First-principles data

## hexagonal NaHf₃N₄ (P6₃mc)
r²SCAN results
magnetic moment: 0.00 μB per atom

## orthorhombic BeGaSiN₃ (Pna2₁)
r²SCAN results
hole self-trapping energy: 0.26 eV
depth of the self-trapped hole's level: 1.02 eV

## pyrochlore scandium disilicate (Fd3̄m), (110) slab
r²SCAN results
remark: may be polar
surface energy: 1.87 J/m²

## trigonal Ba₂Cu (P3̄m1)
r²SCAN+rVV10 results
magnetic moment: 0.05 μB per atom